Simulation summary

Crystal, Symmetry, Theory, Remark, Result
SrFe7Sc15InS32, R3m, DFT-r2SCAN, -, maximum local magnetic moment 3.35 μ_B; saturation magnetization 0.04 T; energy of the lowest non-ferromagnetic order relative to the ferromagnetic state -14 meV per magnetic atom
HoNi6PbPt24, "Pm, monoclinic", DFT-r2SCAN, 4f moments left out, maximum local magnetic moment 1.10 μ_B; saturation magnetization 0.25 T; spin polarization ratio at the Fermi energy (absolute value) 22 %; energy of the lowest non-ferromagnetic order relative to the ferromagnetic state 9 meV per magnetic atom
CoPt2Zn, "P4/mmm, tetragonal", DFT-r2SCAN, -, maximum local magnetic moment 2.18 μ_B; saturation magnetization 0.00 T; spin polarization ratio at the Fermi energy (absolute value) 0.00 %; energy of the lowest non-ferromagnetic order relative to the ferromagnetic state -105 meV per magnetic atom
Ag14CuGa7In6O28, "P-3, trigonal", r2SCANh, -, maximum local magnetic moment 0.14 μ_B; saturation magnetization 0.00 T
GeMnZr, "P-62m, hexagonal", DFT-r2SCAN, -, maximum local magnetic moment 3.50 μ_B; saturation magnetization 0.65 T; spin polarization ratio at the Fermi energy (absolute value) 1 %; energy of the lowest non-ferromagnetic order relative to the ferromagnetic state 96 meV per magnetic atom
CoCr5Si2, "P-4m2, tetragonal", DFT-r2SCAN, -, maximum local magnetic moment 1.58 μ_B; saturation magnetization 0.00 T; spin polarization ratio at the Fermi energy (absolute value) 0.00 %; energy of the lowest non-ferromagnetic order relative to the ferromagnetic state -22 meV per magnetic atom
MnO4U, "Pbcn, orthorhombic", DFT-r2SCAN, -, maximum local magnetic moment 3.22 μ_B; saturation magnetization 0.78 T; energy of the lowest non-ferromagnetic order relative to the ferromagnetic state 5 meV per magnetic atom
C6Hf3Sb4Sn2Ti6, "P-31m, trigonal", DFT-r2SCAN, the magnetic order is undecided, maximum local magnetic moment 0.08 μ_B; saturation magnetization 0.02 T; spin polarization ratio at the Fermi energy (absolute value) 15 %